First-principles data

compound & system & functional & remark & result \\
\hline
pristine (111) facet of Al & ordered monolayer of the thiol C10H5F17S (R-SH → RS* + ½ H2, R = 1H,1H,2H,2H-perfluorodecyl), 2.42 molecules/nm², 1 per cell & rev-vdW-DF2 & not checked against measurements; a thicker slab binds a little more weakly & SAM formation energy per molecule vs the unfunctionalized surface and gas-phase precursor (negative if exothermic) -1.86 eV; area-normalized reaction energy with respect to the uncoated substrate and the vapor (negative values favorable) -4.5 eV/nm² \\
bare NiAl(110) & ordered monolayer of the sulfonic acid C4H10O3S (R-SO3H → RSO3* + ½ H2, R = butyl), 4.33 molecules per nm², 1 per cell & rev-vdW-DF2 & not checked against measurements & SAM formation energy per molecule vs the unfunctionalized surface and gas-phase precursor (negative if exothermic) -2.08 eV; area-normalized reaction energy with respect to the uncoated substrate and the vapor (negative values favorable) -9.0 eV/nm²; bare-substrate work function 4.97 eV \\
clean α-Al$_{2}$O$_{3}$(0001) surface & ordered monolayer of the phosphonic acid C6H2F5O3P (R-PO(OH)2 → RPO3H* + H*, R = pentafluorophenyl, H* on a surface anion), 3.41 molecules/nm², 2 per cell & optB88-vdW on rev-vdW-DF2 geometries & not checked against measurements; protons moved, so the layer isn't quite the equation's product; includes a rearrangement of the surface & SAM formation energy per molecule vs the unfunctionalized surface and gas-phase precursor (negative if exothermic) -4.38 eV \\
unpassivated (110) face of rutile-structured SnO$_{2}$ & ordered monolayer of the phosphonic acid C6H7O3P (R-PO(OH)2 → RPO3H* + H*, R = phenyl, H* on a surface anion), 2.33 molecules/nm², 1 per cell & BEEF-vdW on rev-vdW-DF2 geometries & not checked against measurements; sensitive to the slab's thickness; protons moved, so the layer isn't quite the equation's product & SAM formation energy per molecule vs the unfunctionalized surface and gas-phase precursor (negative if exothermic) -3.26 eV \\
pristine (0001) facet of Co & ordered monolayer of the carboxylic acid C8H8O2 (R-COOH → RCOO* + ½ H2, R = benzyl), 4.76 molecules/nm², 2 per cell & BEEF-vdW on rev-vdW-DF2 geometries & not checked against measurements & SAM formation energy per molecule vs the unfunctionalized surface and gas-phase precursor (negative if exothermic) -0.85 eV; bare-substrate work function 5.14 eV \\
bare tetragonal SrTiO3(001), TiO2-ended & ordered monolayer of the sulfonic acid C8H18O3S (R-SO3H → RSO3* + H*, R = octyl, H* on a surface anion), 3.3 molecules/nm², 1 per cell & optB88-vdW on rev-vdW-DF2 geometries & not checked against measurements & SAM formation energy per molecule vs the unfunctionalized surface and gas-phase precursor (negative if exothermic) -3.70 eV \\
bare (001) face of tetragonal W$_{2}$N adopting the β-Mo$_{2}$N structure & ordered monolayer of the thiol C18H38S (R-SH → RS* + ½ H2, R = octadecyl), 3.64 molecules/nm², 2 per cell & optB88-vdW on rev-vdW-DF2 geometries & not checked against measurements; the uncoated surface has a lower, rebuilt form & SAM formation energy per molecule vs the unfunctionalized surface and gas-phase precursor (negative if exothermic) -4.35 eV \\
pristine (111) facet of Au & ordered monolayer of the phosphonic acid C11H23O3P (R-PO(OH)2 → RPO3H* + ½ H2, R = undec-10-enyl), 3.43 molecules/nm², 1 per cell & r2SCAN+rVV10 on rev-vdW-DF2 geometries & not checked against measurements; without the herringbone reconstruction & SAM formation energy per molecule vs the unfunctionalized surface and gas-phase precursor (negative if exothermic) -1.37 eV; bare-substrate work function 5.26 eV \\
bare RuO2(110) & ordered monolayer of the thiol C4H10S (R-SH → RS* + H*, R = butyl, H* on a surface anion), 5.1 molecules per nm², 2 per cell & r2SCAN+rVV10 on rev-vdW-DF2 geometries & not checked against measurements; r2SCAN+rVV10's magnetism here may be an artefact; without spin, though the layer may be magnetic & SAM formation energy per molecule vs the unfunctionalized surface and gas-phase precursor (negative if exothermic) -2.30 eV \\
bare Ag(111) & ordered monolayer of the amine C8H19N (R-NH2 → RNH2*, R = octyl), 5.56 molecules per nm², 2 per cell & rev-vdW-DF2 & not checked against measurements; not every molecule is bonded to the surface & SAM formation energy per molecule vs the unfunctionalized surface and gas-phase precursor (negative if exothermic) -1.14 eV; area-normalized reaction energy with respect to the uncoated substrate and the vapor (negative values favorable) -6.3 eV/nm² \\
bare Ir(111) & ordered monolayer of the phosphonic acid C6H7O3P (R-PO(OH)2 → RPO3* + H2, R = phenyl), 3.93 molecules per nm², 2 per cell & optB88-vdW on rev-vdW-DF2 geometries & not checked against measurements; a thicker slab probably binds a little more strongly & SAM formation energy per molecule vs the unfunctionalized surface and gas-phase precursor (negative if exothermic) -1.40 eV \\
bare Ni(111) & ordered monolayer of the phosphonic acid C7H9O3P (R-PO(OH)2 → RPO3H* + ½ H2, R = benzyl), 3.85 molecules per nm², 2 per cell & r2SCAN+rVV10 on rev-vdW-DF2 geometries & not checked against measurements & SAM formation energy per molecule vs the unfunctionalized surface and gas-phase precursor (negative if exothermic) -2.37 eV; bare-substrate work function 5.01 eV \\